First-principles data

monoclinic IrCoSi₂ (P2₁), fixed IrCoGe₂ cell by DFT (PBE) → average nearest-neighbor distance 2.290 angstrom, average Si-site bond length (4 nearest neighbors) 2.372 angstrom
monoclinic In₃B₅As₈ (Pm) by r2SCAN meta-GGA → DOS near EF (about ±0.4 eV) 0.230 states/eV per atom